{"formula": "LiHf3O6", "sg": "Cm", "case": "on the lattice of LiTi3O6", "xc": "r2SCAN", "density of electronic states g(E) within roughly 0.2 eV on either side of the Fermi level [states/eV per atom]": 0.189}
{"formula": "Hf2TiRu", "sg": "P4/mmm", "xc": "TM", "density of electronic states g(E) within roughly 0.2 eV on either side of the Fermi level [states/eV per atom]": 1.266, "⟨vF⟩ [10⁵ m/s]": 2.919}
{"formula": "Li2IrBr2Cl4", "sg": "P-1", "case": "+2% biaxial strain in the (001) plane, other dimensions held", "xc": "r2SCAN+D3(BJ)", "density of electronic states g(E) within roughly 0.2 eV on either side of the Fermi level [states/eV per atom]": 0.790, "strain energy per atom [meV atom⁻¹]": 3.207, "average in-plane stress (tensile positive) [GPa]": 1.268}
{"formula": "GaSe", "sg": "Fm-3m", "xc": "PBEsol", "density of electronic states g(E) within roughly 0.2 eV on either side of the Fermi level [states/eV per atom]": 0.397, "⟨vF⟩ [10⁵ m/s]": 10.29}
{"formula": "HfZrTa2N4", "sg": "R3m", "xc": "LDA", "density of electronic states g(E) within roughly 0.2 eV on either side of the Fermi level [states/eV per atom]": 0.376}
{"formula": "Au5Zn3", "sg": "P4/mmm", "case": "+1.5% biaxial strain in the (001) plane, other dimensions held", "xc": "r2SCAN", "density of electronic states g(E) within roughly 0.2 eV on either side of the Fermi level [states/eV per atom]": 0.229, "strain energy per atom [meV atom⁻¹]": 5.735, "average in-plane stress (tensile positive) [GPa]": 3.703}
{"formula": "Nb3FeCu", "sg": "Fmmm", "xc": "PBEsol", "density of electronic states g(E) within roughly 0.2 eV on either side of the Fermi level [states/eV per atom]": 1.202}
{"formula": "V2Se3", "sg": "C2/m", "xc": "vdW-DF2", "remark": "doubtful: the average over energy may be far from the value at the Fermi level itself, and can even change the other way", "density of electronic states g(E) within roughly 0.2 eV on either side of the Fermi level [states/eV per atom]": 0.419}
{"formula": "LiSr2RuO6", "sg": "I4/m", "xc": "N12", "density of electronic states g(E) within roughly 0.2 eV on either side of the Fermi level [states/eV per atom]": 0.523, "spin polarization around the Fermi energy [%]": 33.23, "maximum local spin moment [μ_B]": 0.336}
{"formula": "Hf5CrCo4", "sg": "P4/mmm", "xc": "HSE06", "density of electronic states g(E) within roughly 0.2 eV on either side of the Fermi level [states/eV per atom]": 0.415, "spin polarization around the Fermi energy [%]": -13.52, "maximum local spin moment [μ_B]": 3.090}
{"formula": "CoAu2CuSn4", "sg": "P3m1", "xc": "HSE06", "density of electronic states g(E) within roughly 0.2 eV on either side of the Fermi level [states/eV per atom]": 0.336}
{"formula": "Cr2VWN4", "sg": "P3m1", "xc": "optB88-vdW", "remark": "doubtful: the average over energy may be far from the value at the Fermi level itself, and can even change the other way", "density of electronic states g(E) within roughly 0.2 eV on either side of the Fermi level [states/eV per atom]": 0.474}
{"formula": "Sc4PtNi2Ga", "sg": "R-3m", "xc": "HSE06", "density of electronic states g(E) within roughly 0.2 eV on either side of the Fermi level [states/eV per atom]": 0.494, "Voigt–Reuss–Hill shear modulus [GPa]": 47.31, "E_VRH [GPa]": 124.5, "stiffness matrix element C11 [GPa]": 180.0, "stiffness matrix element C12 [GPa]": 85.09, "stiffness matrix element C13 [GPa]": 75.84}
{"formula": "Cr3Au", "sg": "Pm-3n", "xc": "PBEsol+SOC", "density of electronic states g(E) within roughly 0.2 eV on either side of the Fermi level [states/eV per atom]": 1.161}
{"formula": "ordered Ti2Al0.5Ga0.5", "sg": "Cmmm", "case": "cell parameters taken from V4AlGa", "xc": "PBEsol", "density of electronic states g(E) within roughly 0.2 eV on either side of the Fermi level [states/eV per atom]": 1.017}
{"formula": "NiAuIn", "sg": "Imma", "case": "+1.6% uniaxial strain along [010]", "xc": "PBEsol", "density of electronic states g(E) within roughly 0.2 eV on either side of the Fermi level [states/eV per atom]": 0.455, "strain energy per atom [meV atom⁻¹]": 0.884, "tension-positive uniaxial stress [GPa]": 1.139}
{"formula": "CuInSn", "sg": "P4mm", "xc": "SCAN", "density of electronic states g(E) within roughly 0.2 eV on either side of the Fermi level [states/eV per atom]": 0.382}
{"formula": "MgTaPtAu", "sg": "P4mm", "xc": "LDA", "density of electronic states g(E) within roughly 0.2 eV on either side of the Fermi level [states/eV per atom]": 0.544, "⟨vF⟩ [10⁵ m/s]": 5.514}
{"formula": "HfVMo2N2", "sg": "Amm2", "xc": "PBEsol", "density of electronic states g(E) within roughly 0.2 eV on either side of the Fermi level [states/eV per atom]": 0.693}
{"formula": "SnPtS2Te2", "sg": "P2/m", "xc": "rev-vdW-DF2", "remark": "doubtful: it relaxed to a cell whose proportions differ from the given one's by over 8%", "density of electronic states g(E) within roughly 0.2 eV on either side of the Fermi level [states/eV per atom]": 0.234}
{"formula": "Y2Cr2B3", "sg": "C2/m", "case": "cell parameters taken from Y2Cr2C3", "xc": "HSEsol", "density of electronic states g(E) within roughly 0.2 eV on either side of the Fermi level [states/eV per atom]": 0.522}
{"formula": "Pd6AuCu", "sg": "P4/mmm", "case": "+2.4% strain along [001], no Poisson relaxation", "xc": "r2SCAN+SOC", "density of electronic states g(E) within roughly 0.2 eV on either side of the Fermi level [states/eV per atom]": 1.042}
{"formula": "Nb2RhCo3", "sg": "R-3m", "xc": "PBEsol", "remark": "doubtful: the average over energy may be far from the value at the Fermi level itself, and can even change the other way", "density of electronic states g(E) within roughly 0.2 eV on either side of the Fermi level [states/eV per atom]": 1.546}
{"formula": "MnFe2Si3", "sg": "Cmmm", "xc": "vdW-DF2", "density of electronic states g(E) within roughly 0.2 eV on either side of the Fermi level [states/eV per atom]": 0.540, "spin polarization around the Fermi energy [%]": -54.39, "maximum local spin moment [μ_B]": 1.533}
{"formula": "SrY3Mg4", "sg": "P4/mmm", "xc": "PBEsol+U", "density of electronic states g(E) within roughly 0.2 eV on either side of the Fermi level [states/eV per atom]": 1.219}
{"formula": "D022 NbAl3", "sg": "I4/mmm", "xc": "PBEsol", "density of electronic states g(E) within roughly 0.2 eV on either side of the Fermi level [states/eV per atom]": 0.168, "⟨vF⟩ [10⁵ m/s]": 2.955, "E − E(Pm-3m) [meV atom⁻¹]": -162.3}
{"formula": "RbCuCoTe2", "sg": "I-4m2", "xc": "PBEsol", "density of electronic states g(E) within roughly 0.2 eV on either side of the Fermi level [states/eV per atom]": 0.990, "spin polarization around the Fermi energy [%]": -61.08, "maximum local spin moment [μ_B]": 1.419}
{"formula": "Mg2Hf2Ti", "sg": "I4/mmm", "xc": "r2SCAN", "density of electronic states g(E) within roughly 0.2 eV on either side of the Fermi level [states/eV per atom]": 0.691}
{"formula": "Nb3Fe", "sg": "P4/mmm", "xc": "AM05", "density of electronic states g(E) within roughly 0.2 eV on either side of the Fermi level [states/eV per atom]": 0.799, "⟨vF⟩ [10⁵ m/s]": 4.270, "spin polarization around the Fermi energy [%]": 18.46, "maximum local spin moment [μ_B]": 0.813}
{"formula": "ordered MnGa0.2Al0.8", "sg": "P4/mmm", "xc": "r2SCAN", "density of electronic states g(E) within roughly 0.2 eV on either side of the Fermi level [states/eV per atom]": 0.545, "spin polarization around the Fermi energy [%]": -38.43, "maximum local spin moment [μ_B]": 3.393}
{"formula": "RuNi4", "sg": "Immm", "xc": "PBEsol", "remark": "doubtful: the average over energy may be far from the value at the Fermi level itself, and can even change the other way", "density of electronic states g(E) within roughly 0.2 eV on either side of the Fermi level [states/eV per atom]": 1.563}
{"formula": "La2Ni2SnSiP2", "sg": "P4mm", "xc": "r2SCAN", "density of electronic states g(E) within roughly 0.2 eV on either side of the Fermi level [states/eV per atom]": 0.531, "Voigt–Reuss–Hill shear modulus [GPa]": 36.63, "E_VRH [GPa]": 95.51, "stiffness matrix element C11 [GPa]": 146.5, "stiffness matrix element C12 [GPa]": 66.69, "stiffness matrix element C13 [GPa]": 46.56}